DFT results

We ran r²SCAN+rVV10 on orthorhombic H2 O4 U1 [Pbca] and found that its distance to the next conduction band is 0.00 eV, its hole mass is 5.9 m_e, its hole mass within layers is 4.8 m_e, its hole density of states mass is 12 m_e, its effective density of valence states at 300 K is 1e+21 per cm³ and its distance to the next valence band is 0.00 eV.

We ran r2SCAN on Na2BiNpO6 [P21/c] and found that its distance to the next conduction band is 0.00 eV, its hole mass is 1.5 m_e, its hole density of states mass is 1.5 m_e, its effective density of valence states at 300 K is 4.6e+19 per cm³ and its distance to the next valence band is 0.37 eV.